{"formula": "LaSbS2Br2", "sg": "P2_1/c, no. 14", "xc": "r2SCAN+rVV10 shifted to the HSE06 gap", "onset of direct absorption at 1 per μm [eV]": 3.09, "theoretical onset above band gap [eV]": 0.10, "onset of direct absorption at 10 per μm [eV]": 3.51, "direct absorption at 589 nm [per μm]": 0.00, "efficiency of an ideal solar cell 0.5 μm thick by direct absorption [%]": 3.6}
{"formula": "PbCdMnCl6", "sg": "P-31c, no. 163", "xc": "r2SCAN+U+rVV10 shifted to the HSE06 gap", "onset of direct absorption at 1 per μm [eV]": 4.52, "theoretical onset above band gap [eV]": 0.11, "onset of direct absorption at 10 per μm [eV]": 4.86, "direct absorption at 589 nm [per μm]": 0.00, "efficiency of an ideal solar cell 0.5 μm thick by direct absorption [%]": 0.0}
{"formula": "langasite-type Sr3Al3NbSi2O14", "xc": "r2SCAN shifted to the HSE06 gap", "onset of direct absorption at 1 per μm [eV]": 5.68, "theoretical onset above band gap [eV]": 0.03, "onset of direct absorption at 10 per μm [eV]": 5.69, "direct absorption at 589 nm [per μm]": 0.00, "efficiency of an ideal solar cell 0.5 μm thick by direct absorption [%]": 0.0}
{"formula": "Rb2ThBr4Cl2", "sg": "C2/m, no. 12", "xc": "r2SCAN+rVV10 shifted to the HSE06 gap", "onset of direct absorption at 1 per μm [eV]": 5.61, "theoretical onset above band gap [eV]": 0.25, "onset of direct absorption at 10 per μm [eV]": 5.79, "direct absorption at 589 nm [per μm]": 0.00, "efficiency of an ideal solar cell 0.5 μm thick by direct absorption [%]": 0.0}
{"formula": "Na2SrPbCl6", "sg": "R3", "xc": "r2SCAN shifted to the HSE06 gap + spin-orbit coupling", "onset of direct absorption at 1 per μm [eV]": 4.61, "theoretical onset above band gap [eV]": 0.00, "onset of direct absorption at 10 per μm [eV]": 4.63, "direct absorption at 589 nm [per μm]": 0.00, "efficiency of an ideal solar cell 0.5 μm thick by direct absorption [%]": 0.0}
{"formula": "K2NaAsO4", "sg": "P2_1/m, no. 11", "xc": "r2SCAN shifted to the HSE06 gap", "onset of direct absorption at 1 per μm [eV]": 6.16, "theoretical onset above band gap [eV]": 0.65, "onset of direct absorption at 10 per μm [eV]": 6.63, "direct absorption at 589 nm [per μm]": 0.00, "efficiency of an ideal solar cell 0.5 μm thick by direct absorption [%]": 0.0}
{"formula": "FrRb5Zn2O5", "sg": "Cm, no. 8", "xc": "r2SCAN shifted to the HSE06 gap", "onset of direct absorption at 1 per μm [eV]": 2.98, "theoretical onset above band gap [eV]": 0.13, "onset of direct absorption at 10 per μm [eV]": 4.19, "direct absorption at 589 nm [per μm]": 0.00, "efficiency of an ideal solar cell 0.5 μm thick by direct absorption [%]": 4.6}
{"formula": "Cs3La2AcSe6", "sg": "C2/m", "xc": "r2SCAN+rVV10 shifted to the HSE06 gap", "onset of direct absorption at 1 per μm [eV]": 3.25, "theoretical onset above band gap [eV]": 0.26, "onset of direct absorption at 10 per μm [eV]": 3.41, "direct absorption at 589 nm [per μm]": 0.00, "efficiency of an ideal solar cell 0.5 μm thick by direct absorption [%]": 2.4}